r²SCAN+U run on Ba(VO)2(PO4)2 (space group P21/c) finished: elastic constant (C11) = 184 GPa, elastic constant (C12) = 52.2 GPa, elastic constant (C13) = 52.8 GPa, elastic constant (C22) = 103 GPa, elastic constant (C23) = 69.4 GPa, elastic constant (C33) = 93.5 GPa
r²SCAN+U run on tetragonal LaFe2PaO8 (space group I-4m2) finished: electron mass (in the ab plane) = 1.8 m_e
r²SCAN run on orthorhombic LaRuGa4 (space group Cmcm) finished: resistivity times mean free path along worst axis = 40.4 ×10⁻¹⁶ Ω m²
r²SCAN run on LaIrPtIn5 (space group Imm2), 193Ir Mössbauer spectrum finished: isomer shift against Ir metal (Ir) = -0.03 mm/s